Li3AuGa2 (space group I41/amd); r2SCAN; mean Bader basin volume (Li) 3.5 Å³; mean Bader basin volume (Au) 31.7 Å³; mean Bader basin volume (Ga) 22.9 Å³
PbYCuS3 (space group Pnma); r2SCAN; mean Bader basin volume (Pb) 23.6 Å³; mean Bader basin volume (Y) 14.2 Å³; mean Bader basin volume (Cu) 13.0 Å³; mean Bader basin volume (S) 26.6 Å³
RbCuUSe3 (space group Cmcm); r2SCAN+rVV10; mean Bader basin volume (Rb) 27.3 Å³; mean Bader basin volume (Cu) 14.6 Å³; mean Bader basin volume (U) 20.4 Å³; mean Bader basin volume (Se) 33.8 Å³
BaSr3Ga (space group No. 221); r2SCAN; mean Bader basin volume (Ba) 66.9 Å³; mean Bader basin volume (Sr) 33.6 Å³; mean Bader basin volume (Ga) 91.5 Å³
Ru2Al9 (space group P21/c); r2SCAN; mean Bader basin volume (Ru) 39.2 Å³; mean Bader basin volume (Al) 11.1 Å³
Na2ZnPtO4 (space group No. 10); r2SCAN; mean Bader basin volume (Na) 7.6 Å³; mean Bader basin volume (Zn) 9.1 Å³; mean Bader basin volume (Pt) 12.9 Å³; mean Bader basin volume (O) 12.6 Å³
C16H14Cl2Cu2N2O2 (space group No. 14); r2SCAN+rVV10; mean Bader basin volume (N) 13.3 Å³; mean Bader basin volume (H) 6.4 Å³; mean Bader basin volume (Cu) 11.8 Å³; mean Bader basin volume (C) 10.0 Å³; mean Bader basin volume (O) 18.4 Å³; mean Bader basin volume (Cl) 28.4 Å³
Ca3Cu3Zn (space group No. 63); r2SCAN; mean Bader basin volume (Ca) 15.8 Å³; mean Bader basin volume (Cu) 26.1 Å³; mean Bader basin volume (Zn) 24.8 Å³
RbGdMnSe3 (space group No. 63); r2SCAN+rVV10; mean Bader basin volume (Rb) 28.4 Å³; mean Bader basin volume (Gd) 17.3 Å³; mean Bader basin volume (Mn) 14.3 Å³; mean Bader basin volume (Se) 38.0 Å³
RbMnRu2O8 (space group No. 2); r2SCAN; mean Bader basin volume (Rb) 25.9 Å³; mean Bader basin volume (Mn) 7.5 Å³; mean Bader basin volume (Ru) 12.8 Å³; mean Bader basin volume (O) 15.8 Å³
Ca2BiO2(AsO4) (space group No. 36); r2SCAN; mean Bader basin volume (Ca) 12.1 Å³; mean Bader basin volume (Bi) 20.4 Å³; mean Bader basin volume (As) 8.1 Å³; mean Bader basin volume (O) 15.7 Å³
ZnNiFe4O8 (space group No. 160); r2SCAN+U; mean Bader basin volume (Zn) 10.8 Å³; mean Bader basin volume (Ni) 11.1 Å³; mean Bader basin volume (Fe) 7.5 Å³; mean Bader basin volume (O) 12.4 Å³
Ti3Pd2Cu (space group No. 65); r2SCAN; mean Bader basin volume (Ti) 11.1 Å³; mean Bader basin volume (Pd) 20.5 Å³; mean Bader basin volume (Cu) 15.9 Å³
Y2MgAg5 (space group No. 139); r2SCAN; mean Bader basin volume (Y) 16.6 Å³; mean Bader basin volume (Mg) 7.0 Å³; mean Bader basin volume (Ag) 25.2 Å³
SrPdZn2Al (space group No. 44); r2SCAN; mean Bader basin volume (Sr) 18.9 Å³; mean Bader basin volume (Pd) 28.2 Å³; mean Bader basin volume (Zn) 20.0 Å³; mean Bader basin volume (Al) 13.9 Å³
Sr3Ca2Si2N6 (space group No. 15); r2SCAN; mean Bader basin volume (Sr) 17.9 Å³; mean Bader basin volume (Ca) 13.2 Å³; mean Bader basin volume (Si) 3.5 Å³; mean Bader basin volume (N) 19.2 Å³
Sr2NpTiO6 (space group No. 12); r2SCAN+U; mean Bader basin volume (Sr) 16.7 Å³; mean Bader basin volume (Np) 15.8 Å³; mean Bader basin volume (Ti) 6.8 Å³; mean Bader basin volume (O) 13.9 Å³
C12H16Br2CuN2O3 (space group No. 2); r2SCAN+rVV10; mean Bader basin volume (N) 12.8 Å³; mean Bader basin volume (H) 5.4 Å³; mean Bader basin volume (Cu) 10.5 Å³; mean Bader basin volume (C) 10.3 Å³; mean Bader basin volume (O) 16.1 Å³; mean Bader basin volume (Br) 39.0 Å³
TiNb2Bi (space group No. 63); r2SCAN; mean Bader basin volume (Ti) 13.2 Å³; mean Bader basin volume (Nb) 18.4 Å³; mean Bader basin volume (Bi) 30.3 Å³
BaMnV2O8 (space group P-3); r2SCAN+U; mean Bader basin volume (Ba) 23.9 Å³; mean Bader basin volume (Mn) 6.5 Å³; mean Bader basin volume (V) 7.6 Å³; mean Bader basin volume (O) 15.3 Å³
L21 TbPd2Sn; r2SCAN; mean Bader basin volume (Tb) 15.4 Å³; mean Bader basin volume (Pd) 20.3 Å³; mean Bader basin volume (Sn) 21.1 Å³
NbCoRhPd (space group No. 47); r2SCAN; mean Bader basin volume (Nb) 12.5 Å³; mean Bader basin volume (Co) 11.8 Å³; mean Bader basin volume (Rh) 16.1 Å³; mean Bader basin volume (Pd) 15.9 Å³
Li2V2(PO4)3 (space group P21/c); r2SCAN+U; mean Bader basin volume (Li) 3.2 Å³; mean Bader basin volume (V) 7.4 Å³; mean Bader basin volume (P) 2.8 Å³; mean Bader basin volume (O) 15.8 Å³
CsCO3 (space group No. 14); r2SCAN; mean Bader basin volume (Cs) 35.1 Å³; mean Bader basin volume (C) 3.7 Å³; mean Bader basin volume (O) 16.6 Å³